Computed values

Calculations on Si5As6H2 (I-43m, #217) with r2SCAN meta-GGA yield an ion-clamped dielectric constant of 8.07, a lowest optical phonon frequency ω_opt(Γ) of 59 cm-1, a highest phonon frequency at Γ with the non-analytical term correction of 2181 cm-1 and a 1/ε_∞ − 1/ε_0 of 0.0182.
With r2SCAN meta-GGA, we obtain for GeSiAs2 (P2/m) an ion-clamped dielectric constant of 6.96, a lowest optical phonon frequency ω_opt(Γ) of 46 cm-1, a highest phonon frequency at Γ with the non-analytical term correction of 440 cm-1 and a maximum eigenvalue of the total (electronic + ionic) static dielectric tensor of 8.9.
With r2SCANh, we obtain for MgGa(CN2)2(OH) (Cc, #9) an ion-clamped dielectric constant of 3.38, a lowest optical phonon frequency ω_opt(Γ) of 62 cm-1 and a highest phonon frequency at Γ with the non-analytical term correction of 3781 cm-1.
With r2SCAN+U, we obtain for Ti2Cu3LiO6 (P63/mcm, #193) an ion-clamped dielectric constant of 6.27, a lowest optical phonon frequency ω_opt(Γ) of -23 cm-1 and a highest phonon frequency at Γ with the non-analytical term correction of 772 cm-1.
Calculations on ordered In0.5Al0.5Sb (I-42d, #122) with r2SCAN meta-GGA yield an ion-clamped dielectric constant of 12.02.
With r2SCAN meta-GGA, we obtain for NdSbSe (Pnma, #62) an ion-clamped dielectric constant of 14.22.
With HSEsol, we obtain for Ga3P4H3 (Cmc21, #36) an ion-clamped dielectric constant of 7.25, a lowest optical phonon frequency ω_opt(Γ) of 75 cm-1 and a highest phonon frequency at Γ with the non-analytical term correction of 2433 cm-1.
Calculations on InSi2P (Pmn21, #31) with r2SCAN meta-GGA yield an ion-clamped dielectric constant of 11.05.
With r2SCAN meta-GGA, we obtain for BiAsO3 (Pc, #7) an ion-clamped dielectric constant of 4.84.
Calculations on SrMnC2O6 (R32, #155) with HSE06, on the structure from r2SCAN+U yield an ion-clamped dielectric constant of 2.72.
Calculations on CsHgScSeS2 (Cmcm) with HSEsol yield an ion-clamped dielectric constant of 5.48, a lowest optical phonon frequency ω_opt(Γ) of 27 cm-1 and a highest phonon frequency at Γ with the non-analytical term correction of 339 cm-1.
Calculations on Mg2Ga2C5N10 (P-1, #2) with r2SCANh yield an ion-clamped dielectric constant of 3.18, a lowest optical phonon frequency ω_opt(Γ) of 94 cm-1 and a highest phonon frequency at Γ with the non-analytical term correction of 2320 cm-1.